DFT results

Task: estimate the SevenNet-l3i5 (machine-learned potential) result for Au2AgCuIn2 [P-4m2, no. 115].
Answer: wavenumber of the lowest-lying optical phonon at the Brillouin zone centre (negative if imaginary) 45.52 cm⁻¹

Q: What does LDA give for SrZn2Ge2 [P-3m1]?
A: The density of states N(E) averaged over approximately EF ± 0.2 eV is 0.524 states/eV per atom.